crystal, symmetry, case, functional, remark, result
Al3Ti, I4/mmm, "antisite disorder, D022 structure, long-range order parameter 0.89, where 1 is ordered and 0 random, begun with parallel moments", DFT (PBEsol), relaxed without spin, typical spacing from one titanium atom to the closest other titanium atom 3.81 angstrom; typical nearest-neighbor distance from Ti to Al 2.70 angstrom; typical spacing from one aluminum atom to the closest other aluminum atom 2.71 angstrom
Cu, Fm-3m, "randomly placed Ti atoms on Cu sites, 5.8 per 100 lattice sites", DFT (PBEsol), -, typical spacing from one titanium atom to the closest other titanium atom 3.25 angstrom; typical nearest-neighbor distance from Ti to Cu 2.54 angstrom; typical spacing from one copper atom to the closest other copper atom 2.50 angstrom